Simulation summary

DD-RSH-CAM gives Br on the As site in CuAu-ordered Ga<sub>0.5</sub>Al<sub>0.5</sub>As (ordered phase of the alloy) (remark: a charge may not be stable) a zero-phonon line for hole capture in charge state +1 of 1.51 eV, a d<sub>FC</sub> (hole capture, initial charge state +1) of 0.49 eV, an average phonon energy ⟨ħω⟩ for hole trapping at a defect of charge +1 of 20 meV, a lower-bound Huang-Rhys factor for capture of a hole by the defect with charge +1 of 24.4, a classical nonradiative hole-trapping barrier (defect charge +1 before capture) of 0.54 eV and a free-to-bound emission peak (radiative hole capture, initial q = +1) of 1.03 eV. rev-vdW-DF2 gives an ordered monolayer of the phosphonic acid C10H6F17O3P (R-PO(OH)2 → RPO3H* + ½ H2, R = 1H,1H,2H,2H-perfluorodecyl) on pristine Al(111) (surface density 2.9 molecules per nm², 1 in each cell) (remark: this kind of calculation missed its lab check; such tilts were far too large) a chain tilt angle from the surface normal of 48 °.